Computed values

Q: What does DFT-PBEsol give for an Au-for-Mg substitution (Au_Mg) in Mg6SiO8 (Fm-3m) (substituted fraction x = 1/12) (remark: doubtful)?
A: The total magnetization of the cell is 0.500 μB and the largest on-site spin moment is 0.250 μB.